Compound  Case  Method  Remark  Result
RuCl2(CO)3* dissociation to RuCl(CO)3* + Cl* on Zn/Ru(0001) with 15.7 Zn atoms/nm²  surface cell area 1.02 nm²  harmonic transition-state theory on rev-vdW-DF2  this method missed its lab check on clean surfaces' barriers; it may split as it lands; may be too fast, as any rise to the separated fragments isn't counted  log10 of the forward rate constant in s⁻¹ (200 °C) 12.3; log10 of the forward rate constant in s⁻¹ (300 °C) 12.4; log10 of the forward rate constant in s⁻¹ (400 °C) 12.5
the reaction CH3C(O)O* → CH2C(O)O* + H* on Ir(100)  -  harmonic transition-state theory on RPBE//rev-vdW-DF2  -  log10 of the forward rate constant in s⁻¹ (200 °C) -1.7; log10 of the forward rate constant in s⁻¹ (300 °C) 0.6; log10 of the forward rate constant in s⁻¹ (400 °C) 2.2; log10 of the backward rate constant in s⁻¹ (300 °C, per site at unit coverages) 4.8
the reaction H2O* → OH* + H* on Rh(211) precovered with 7.5 O per nm²  1.07 nm² cell  harmonic transition-state theory on optB88-vdW//rev-vdW-DF2  the same calculation in rev-vdW-DF2 missed its lab check on clean surfaces' barriers  log10 of the forward rate constant in s⁻¹ (200 °C) 1.8; log10 of the forward rate constant in s⁻¹ (300 °C) 3.6; log10 of the forward rate constant in s⁻¹ (400 °C) 4.9; log10 of the backward rate constant in s⁻¹ (300 °C, per site at unit coverages) 5.5; log10 of the reaction probability per collision from the gas (300 °C, if the layer doesn't block it) -7.4
the reaction Al(EtCp)(CH3)2* → Al(EtCp)(CH3)* + CH3* on Al/Ru-terminated RuAl(110)  -  harmonic transition-state theory on optB88-vdW//rev-vdW-DF2  the same calculation in rev-vdW-DF2 missed its lab check on barriers; an adsorbate's ring lies on the surface, and has nearly left its metal  log10 of the forward rate constant in s⁻¹ (200 °C) 13.0; log10 of the forward rate constant in s⁻¹ (300 °C) 13.0; log10 of the forward rate constant in s⁻¹ (400 °C) 13.0; log10 of the backward rate constant in s⁻¹ (300 °C, per site at unit coverages) 11.4
the reaction MoOCl4* → MoOCl3* + Cl* on Si-terminated tetragonal MoSi2(112) precovered with 7.3 H per nm²  1.24 nm² cell  harmonic transition-state theory on rev-vdW-DF2  this method missed its lab check on clean surfaces' barriers; the layer rearranges into a higher form than its reference, and a lower one may exist; the saddle has no imaginary mode on a rigid slab; the surface itself rearranges; may be too fast, as any rise to the separated fragments isn't counted  log10 of the forward rate constant in s⁻¹ (200 °C) 9.4; log10 of the forward rate constant in s⁻¹ (300 °C) 10.0; log10 of the forward rate constant in s⁻¹ (400 °C) 10.4
transfer of the cyclo-CCHCHCHCHCH ligand from the Mo adatom of Mo(cyclo-CCHCHCHCHCH)* to the Mo(110) surface  -  harmonic transition-state theory on rev-vdW-DF2  this method missed its lab check on barriers; an adsorbate's ring lies on the surface, and has nearly left its metal  log10 of the forward rate constant in s⁻¹ (200 °C) 6.7; log10 of the forward rate constant in s⁻¹ (300 °C) 7.8; log10 of the forward rate constant in s⁻¹ (400 °C) 8.6